DFT results

crystal & space group & case & theory & remark & result & experimental value \\
\hline
PdPtNi$_2$Si$_4$ & P1 & ordered P1 structure with 67% unlike-atom pairs & DFT (r2SCAN) & - & density of electronic states g(E) within roughly 0.4 eV on either side of the Fermi level 0.294 states/eV per atom; ΔE vs. Pm order -1.957 meV/atom & - \\
MnNiSn & F-43m & - & DFT (PBEsol) & - & Debye characteristic temperature from elastic data 309.3 K & - \\
HfZrIn$_6$ & P4/mmm & - & DFT (PBEsol) & - & density of electronic states g(E) within roughly 0.4 eV on either side of the Fermi level 0.315 states/eV per atom; ΔE vs. P4/nmm order 0.085 meV/atom & - \\
CaSnCd2O4 & P1 & - & OFR2 & doubtful: it includes the strain energy of another functional's geometry & formation enthalpy -1.56 eV atom⁻¹ & - \\
Fe$_6$SnSi & R-3m & - & LAK & - & magnetic moment 2.01 μ_B/atom & - \\
C$_6$H$_8$Cl$_6$Cu$_2$N$_4$ & P-1 & - & DFT (LDA) & not the ground state & largest atomic spin magnetic moment 0.000 μ_B & - \\
NaPuCO5 & P63/mmc & - & DFT (PBEsol) & - & formation enthalpy -2.26 eV atom⁻¹ & - \\
Au$_6$InSn & Fmmm & - & rMS-RPBEl & - & density of electronic states g(E) within roughly 0.4 eV on either side of the Fermi level 0.338 states/eV per atom & - \\
α-cristobalite germanium oxide & - & - & DFT (PBEsol) & doubtful: two programs disagree under PBEsol & Poisson's ratio ν$_H$ in the Hill approximation 0.051 & GeO2 (amorphous): Poisson's ratio 0.21 \\
1T-hafnium(IV) selenide & P-3m1 & - & r2SCAN+D3(BJ) & - & lattice constant a 3.743 Å; c 6.200 Å; density ρ 7.425 g/cm^3; mean nearest-neighbour (NN) spacing 2.662 Å & a = 3.74, c = 6.14 Å (1T), density 7.46 g/cm³ \\
Ba$_8$InN$_4$ & R-3m & at the lattice parameters of Sr$_8$InN$_4$ & DFT (r2SCAN) & doubtful: the average over energy may be far from the value at the Fermi level itself, and can even change the other way & density of electronic states g(E) within roughly 0.4 eV on either side of the Fermi level 0.485 states/eV per atom & - \\
Mg2In2S3Te2 & P-3m1 & - & HSE06+D3(BJ) & - & theoretical bandgap energy 1.92 eV & - \\
SrSnS$_2$ & Pmc2$_1$ & - & DFT (PBEsol) & - & K$_0$ 44 GPa & - \\
Sc2GaSb & Cmcm & - & MACE-MPA-0 (machine-learned potential) & without LO-TO splitting & highest optical phonon frequency at Γ 228 cm⁻¹ & - \\
ScSbSe3 & P21/m & +0.8% biaxial strain in the (001) plane & HSE06+D3 & - & electron effective mass 0.57 m_e & - \\
WSn$_3$S$_2$Se$_6$ & P3m1 & - & r2SCAN+rVV10 & - & cell volume per atom 23.6 Å3/atom & - \\